Computed values

RPBE//rev-vdW-DF2 gives the reaction Ti(N(CH3)2)2Cl2* + SiCl3* → Ti(N(CH3)2)2Cl* + SiCl4* on Si/Ti-terminated C54-TiSi2(131) (axes a < b < c) (remark: this method puts whole depositions too far uphill) a reaction energy for separately adsorbed reactants and products of 0.92 eV.

optB88-vdW//rev-vdW-DF2 predicts that the reaction cyclo[C(CH<sub>2</sub>)CHCHCHCH]* → cyclo[C(CH<sub>2</sub>)CCHCHCH]* + H* on Si-terminated ZrSi<sub>2</sub>(021) (axes c < a < b) (remark: not checked against measurements) has a reaction energy for separately adsorbed reactants and products of -0.47 eV.